Computed values

- GaAlP2 [P3m1]: AM05 average volume per atom 20.3 A^3/atom